Calculations on Be₂ZnCdSe₄ (No. 82) with r²SCAN yield an electron effective mass of 0.19 electron masses.